{"compound": "monoclinic ZrSnSe4 (zirconium tin selenide)", "space_group": "P2/m", "system": "two-dimensional crystal, 1L", "method": "LDA (VWN)", "density of states within about 0.2 eV of the Fermi level [states/eV per atom]": 0.218}
{"compound": "tetragonal Fe2CoNi intermetallic", "space_group": "P4/mmm", "system": "(110) surface, 8.1 Å thick", "method": "PBE", "density of states within about 0.2 eV of the Fermi level [states/eV per atom]": 0.738, "spin polarisation near the Fermi level [%]": -66.92, "largest spin moment on one atom [μB]": 2.974}
{"compound": "tetragonal TiNbO4 (titanium niobium oxide)", "space_group": "I-4m2", "system": "(100) surface, 3.9 Å thick", "method": "WC", "density of states within about 0.2 eV of the Fermi level [states/eV per atom]": 0.440}
{"compound": "Au3In", "space_group": "Pmmn", "system": "(100) surface, 9.4 Å film", "method": "vdW-DF-cx", "density of states within about 0.2 eV of the Fermi level [states/eV per atom]": 0.413}
{"compound": "orthorhombic Nb2AsP", "space_group": "Imm2", "system": "(100) surface, 8.5 Å thick", "method": "PBE", "density of states within about 0.2 eV of the Fermi level [states/eV per atom]": 0.710}
{"compound": "orthorhombic PtSi", "space_group": "Pnma", "system": "(001) surface, 8.9 Å film", "method": "PBEsol", "density of states within about 0.2 eV of the Fermi level [states/eV per atom]": 0.419}
{"compound": "NiSi", "space_group": "Pmmn", "system": "(100) surface, 5.9 Å film", "method": "PBEsol", "density of states within about 0.2 eV of the Fermi level [states/eV per atom]": 0.367}
{"compound": "Ni2Cu5", "space_group": "C2/m", "method": "PBE", "density of states within about 0.2 eV of the Fermi level [states/eV per atom]": 0.523}